Computed values

## Cd3Dy [I4/mmm, tetragonal], under uniaxial strain of +2.4% in the [110] direction, other dimensions fixed
SevenNet-l3i5 (machine-learned potential) results
remark: doubtful
E(ε) − E(0): 2.422 meV/atom
uniaxial stress (tension positive): 1.357 GPa

## K4WO5 [I4, tetragonal], +2% (110) biaxial strain, out-of-plane dimension fixed
Hartree-Fock results
E(ε) − E(0): 2.945 meV/atom
average in-plane stress (tensile positive): 1.137 GPa

## NaBeAs [P6_3/mmc, hexagonal], +2% (10-10) biaxial strain, out-of-plane dimension fixed
PET-OMAD-S (machine-learned potential) results
E(ε) − E(0): 5.053 meV/atom
average in-plane stress (tensile positive): 2.084 GPa

## Mg2Zr2Mn [I4/mmm, tetragonal], -1% [110] uniaxial strain
CHGNet 0.3.0 (machine-learned potential) results
E(ε) − E(0): 0.326 meV/atom
uniaxial stress (tension positive): -0.496 GPa

## TiZr3SSe7 [P3m1, trigonal], +3.6% (0001) biaxial strain, out-of-plane dimension fixed
rVV10 results
remark: doubtful: two programs disagree under rVV10
E(ε) − E(0): 24.53 meV/atom

## BaMg2P2O8 [P-3, trigonal], -3% (0001) biaxial strain, out-of-plane dimension fixed
PBEsol results
E(ε) − E(0): 16.62 meV/atom
average in-plane stress (tensile positive): -5.765 GPa

## 2H-CuAlO2 [P6_3/mmc, hexagonal], applied [1-100]–[0001] shear of +6.75%
PBEsol+D3(BJ) results
E(ε) − E(0): 4.764 meV/atom
tangential stress: 2.312 GPa

## Ni3Cu5 [P4mm, tetragonal], under uniaxial strain of +2% in the [110] direction, other dimensions fixed
PET-OMat-S (machine-learned potential) results
E(ε) − E(0): 3.605 meV/atom
uniaxial stress (tension positive): 4.954 GPa